r2SCAN meta-GGA predicts that BaFe2Sb2 [I4/mmm] has a calculated density of 6.30 g/cm3, an E_compound − E_competing phases of 130 meV per atom, a cohesion energy of 3.70 eV per atom and a N(E_F) of 0.07 per eV per atom.

r2SCAN meta-GGA predicts that hexagonal InGaO3 [P6_3/mmc] has a calculated density of 6.69 g/cm3, an E_compound − E_competing phases of -2 meV per atom and a cohesion energy of 4.69 eV per atom.

r2SCAN meta-GGA predicts that Cs9AuO [Cmmm] has a calculated density of 2.58 g/cm3, an E_compound − E_competing phases of 55 meV per atom, a cohesion energy of 1.47 eV per atom and a N(E_F) of 0.73 per eV per atom.

r2SCAN meta-GGA gives gallium(III) phosphide [P4_2/mnm] a calculated density of 3.91 g/cm3, an E_compound − E_competing phases of 91 meV per atom and a cohesion energy of 3.55 eV per atom. In the lab, GaP (F-43m) shows a density of 4.13 g/cm³ (theoretical density) and a cohesive energy of 165.6 kcal/mol (298 K).

r2SCAN meta-GGA predicts that Mg2RuO4 [Fd-3m] has a calculated density of 4.70 g/cm3, an E_compound − E_competing phases of 290 meV per atom and a cohesion energy of 4.93 eV per atom.

r2SCAN meta-GGA predicts that Sr2IrIn2As3 [P-6m2] has a calculated density of 6.45 g/cm3, an E_compound − E_competing phases of 98 meV per atom, a cohesion energy of 3.80 eV per atom and a N(E_F) of 0.35 per eV per atom.

r2SCAN meta-GGA gives Mo3AlC [Cmcm] a calculated density of 8.04 g/cm3, a cohesion energy of 5.73 eV per atom and a N(E_F) of 0.535 per eV per atom.

rev-vdW-DF2 predicts that ScAs2S2 [R-3m] has a calculated density of 4.15 g/cm3, an E_compound − E_competing phases of 95 meV per atom and a N(E_F) of 0.41 per eV per atom.

r2SCAN meta-GGA predicts that strontium dialuminate [C2/c] has a calculated density of 3.25 g/cm3, an E_compound − E_competing phases of 13 meV per atom and a cohesion energy of 6.32 eV per atom. In experiments on SrAl4O7 (β, orthorhombic, Cmme), the density is 4.84 g/cm³ (single crystal, X-ray density, phase prepared at high pressure).

r2SCAN meta-GGA gives ScGa2Ge [P4/mmm] a calculated density of 6.15 g/cm3, an E_compound − E_competing phases of 61 meV per atom, a cohesion energy of 3.83 eV per atom and a N(E_F) of 0.36 per eV per atom.

r2SCAN meta-GGA predicts that Fe3NiPbSb12 [R-3] (no spin) has a calculated density of 8.18 g/cm3, a cohesion energy of 3.03 eV per atom and a N(E_F) of 0.015 per eV per atom.

r2SCAN+U predicts that CuNi4O5 [C2/m] has a calculated density of 6.82 g/cm3 and an E_compound − E_competing phases of 39 meV per atom.